Q: What does harmonic phonons (r2SCAN+U, with PBEsol+U's Born charges) give for Ca$_{4}$Cu$_{5}$O$_{10}$ (space group Cmme)?
A: The single-axis r.m.s. atomic displacement √⟨u²⟩ of Ca at T = 298 K (r2SCAN with Hubbard U) is 0.09 Å and the Ca-projected mean phonon frequency from r2SCAN+U is 219 1/cm.